With r2SCAN with HSE06 band edges, we obtain for a F$_\text{O}$ center in hexagonal Ba1 Ge1 O6 Te1 (space group P$\bar{6}$c2) (in the growth that favours it most) a defect formation energy with E$_F$ halfway between the VBM and CBM of 0.59 eV.
Calculations on a V$_\text{O}$ center in tetragonal Hf2 N2 O1 (space group I4/mmm) (in the growth that favours it most) with r2SCAN with HSE06 band edges (remark: further charges may be stable) yield a defect formation energy with E$_F$ halfway between the VBM and CBM of 2.27 eV.